HSE06+D3 run on Mg2NiBr6 [No. 12], freestanding sheet, 1 layer finished: conduction band minimum below the vacuum level = 4.14 eV
HSE03 run on Ca2Ru3O8 [C2/m], (110) surface, 5.0 Å film finished: maximum local spin moment = 1.321 μ_B
PET-MAD-S 1.6 (machine-learned potential) run on BaAu3Bi3 [No. 176] finished: compression modulus = 43 GPa
r²SCAN+SOC run on Ag12Zn3Ga [No. 123], neutral Ag vacancy (VAg) (site 4 of 5), 32-atom cell, from the pure elements (remark: doubtful: it includes the strain energy of another functional's geometry) finished: defect formation enthalpy ΔHf = 0.65 eV
DFT (PBEsol) run on lacunar spinel V4GaSe8 [F-43m], (001) surface, 5.0 Å film finished: conduction band minimum below the vacuum level = 4.95 eV
DFT (r2SCAN) run on TiAlBrCl5 [P1] finished: maximum local spin moment = 0.878 μ_B, mean density of states in a window of roughly ±0.4 eV centred on EF = 0.342 states/eV per atom, spin polarisation near the Fermi level = 99.99 %
DFT (PBEsol) run on In6GaAs7 [No. 119], In-site Hg (HgIn) (site 1 of 3), 1 in 12 finished: substitution energy E_sub = 1.09 eV
DFT (r2SCAN) run on CrPt9Ga2 [P4/mmm], Ge substituting for Ga, 1 in 8 finished: mean density of states in a window of roughly ±0.4 eV centred on EF = 0.740 states/eV per atom, spin polarisation near the Fermi level = 27.81 %, net spin magnetisation per cell = 11.74 μ_B, maximum local spin moment = 3.219 μ_B
DFT (r2SCAN) run on Ba2LaRuO6 [Fm-3m] (remark: not the ground state) finished: unit-cell edge length a = 8.578 angstrom, density = 6.425 g/cm3, mean NN distance = 2.208 angstrom, nearest-neighbor distance averaged over O atoms = 1.952 angstrom
hybrid DFT (HSE06) run on CoPt2Ni [No. 25], (110) face, 4.3 Å film (remark: doubtful: the cells may be in different spin or electronic states, so their differences needn't come from the stated change) finished: magnetization M = 1.06 Bohr magnetons per atom
r²SCAN+rVV10 run on SnGe3Si [No. 160], Sn-site Sb (SbSn) (site 1 of 2), 1 in 6 finished: mean density of states in a window of roughly ±0.4 eV centred on EF = 0.189 states/eV per atom
DFT (LDA) run on TiMo2S5Se [No. 8] finished: mean density of states in a window of roughly ±0.2 eV centred on EF = 0.381 states/eV per atom